{"compound": "RuPtTe4", "space_group": "P2_1/c", "system": "(0 0 1) surface", "method": "r2SCAN+rVV10", "surface energy [J/m²]": 0.62}
{"compound": "Hf2Sc3B4N3", "space_group": "R-3m", "system": "(01-18) surface", "method": "r²SCAN", "surface energy [J/m²]": 2.31}
{"compound": "CuBiCl4", "space_group": "P4_122", "system": "(1 0 0) surface", "method": "r²SCAN", "surface energy [J/m²]": 0.17}
{"compound": "Pt2MgSc", "space_group": "Fm-3m", "system": "(2 1 1) surface", "method": "r²SCAN", "surface energy [J/m²]": 1.46}
{"compound": "L12 PtNi3", "system": "(2 2 1) surface", "method": "r²SCAN", "surface energy [J/m²]": 2.12}
{"compound": "Ca2Sr2Ba2CsH5S4", "space_group": "I4/mmm", "system": "(1 1 2) surface", "method": "r²SCAN", "surface energy [J/m²]": 0.58}
{"compound": "SnPdTh", "space_group": "F-43m", "system": "(1 0 0) surface", "method": "r²SCAN", "surface energy [J/m²]": 1.21}
{"compound": "tetragonal tungsten monoboride", "system": "(1 1 0) surface", "method": "GGA-PBEsol", "surface energy [J/m²]": 2.77}
{"compound": "ZnNiCe", "space_group": "P-62m", "system": "(10-11) surface", "method": "r²SCAN", "surface energy [J/m²]": 1.27}
{"compound": "Zr9C6As4", "space_group": "C2/m", "system": "(0 0 1) surface", "method": "r²SCAN", "surface energy [J/m²]": 0.04}
{"compound": "K2N2O5", "space_group": "Pmc2_1", "system": "(1 1 0) surface", "method": "r²SCAN", "surface energy [J/m²]": 0.18}
{"compound": "SrCs2F4", "space_group": "Pbam", "system": "(1 0 1) surface", "method": "r²SCAN", "surface energy [J/m²]": 0.30}
{"compound": "Bi2Ca2O7", "space_group": "Imma", "system": "(1 2 1) surface", "method": "r²SCAN", "remark": "may be polar", "surface energy [J/m²]": 0.98}
{"compound": "Na7GdBe8GaO32As7", "space_group": "C2", "system": "(1 1 0) surface", "method": "r²SCAN", "remark": "may be polar", "surface energy [J/m²]": 0.79}
{"compound": "WAcN3", "space_group": "R3c", "system": "(02-21) surface", "method": "r²SCAN", "remark": "may be polar", "surface energy [J/m²]": 1.57}
{"compound": "K2MgSn", "space_group": "Cmcm", "system": "(010) surface", "method": "r²SCAN", "surface energy [J/m²]": 0.25}